DFT results

Zn(C2H5)2Cl(ads) → Zn(C2H5)Cl(ads) + C2H5(ads) on Ru(0001) by rev-vdW-DF2 (remark: this method missed its lab check; a reactant or product has no intact minimum; further bonds break past the saddle) -> activation barrier from the adsorbed reactant 0.06 eV